Computed values

## O vacancy with added N near the amorphous La₂O₃/amorphous SiO₂ interface, d_int = 1.8 Å (in a-La₂O₃, from interface #1)
HSE06 results
remark: one site in one model; shallow levels aren't counted; the passivant doesn't stay bonded at the defect; the defect moves or rebonds away from this site; includes a wider rearrangement of the stack; a more oxidized form may be more stable; its depth differs with its charge
energetically favored charge state with the Fermi level at the top of the valence band of amorphous La₂O₃: 5 e
stable charge state at the CBM of amorphous La₂O₃: -1 e